{"compound": "Ca₃La₃Pd₄", "space_group": "C2", "system": "neutral lanthanum-site vacancy (site 1 of 2), 30-site supercell, all Δμ = 0 relative to the elemental phases", "method": "optB88-vdW", "remark": "doubtful: it includes the strain energy of another functional's geometry", "ΔEf [eV]": 2.4}